First-principles data

hydroxylated α-cristobalite SiO2(101) with 4.9 single silanols per nm², reaction O-SiMe3* + [AlMe2(OiPr)]2 → O-Al2Me3(OiPr)2* + SiMe4 (inhibitor's displacement; following O-H* + SiMe3(NMe2) → O-SiMe3* + HNMe2; the grafted Si is bonded to one O of the surface), 1.63 nm² slab cell by r2SCAN+rVV10 → Bader charge of the reacting Si atom at the transition state 2.92 e, Bader charge of the reacting Al atom at the transition state 2.47 e, Bader charge of the reacting C atom at the transition state -0.89 e
a-Si3N4 surface bearing 4.3 NH2 groups and 4.3 NH groups per nm², reaction C2F3O2* + H2 → CF3COOH + H* at a full inhibitor layer of CF3COOH (bound by CF3COOH + NH2* → C2O2F3* + NH3; 3.4 per nm²), lateral cell area: 1.16 nm² by r2SCAN+rVV10 (remark: one patch of a glass that a learned potential made; the slab has a lower form) → Bader charge of the reacting Si atom at the transition state 3.13 e